Calculated properties

r²SCAN predicts that ThNi2B2C (space group I4/mmm) has a magnetic moment per atom of 0.00 Bohr magnetons per atom.

r2SCAN+rVV10 gives AcSBr (space group R-3m, #166) a computed minimum direct energy gap of 3.58 eV.

effective-mass theory with HSE06 parameters and dopant level predicts that GaP containing 1×10¹³ Mg atoms/cm³ and strained by +0.5% has a binding energy (BE) of 44.6 meV and a √⟨r²⟩ of 2.51 nm.

r²SCAN predicts that Ru2Ga2Al (space group I4/mmm) has a magnetic moment per atom of 0.00 Bohr magnetons per atom.

r2SCAN+rVV10 predicts that the (101) surface plane of tantalum silicide Ta2Si (space group I4/mcm, #140) has a surface energy γ of 3.07 J/m2.

r2SCAN+rVV10 gives the cesium tin bromide CsSnBr3 (space group P4/mbm, #127) a ΔH_f of -1.35 eV/atom.

r²SCAN predicts that the sodium lithium molybdenum oxide Na3LiMo2O8 (space group C2/c, #15) has a ΔH_f of -2.24 eV/atom.

B3LYP-D3(BJ) gives HF + O=C(O)C(F)(F)Cl (170 °C, 15000 Pa) (remark: the pressure is the additive's, beside 1,000 Pa of HF) an energy of the additive-mediated transition state on the oxide surface of 0.22 eV.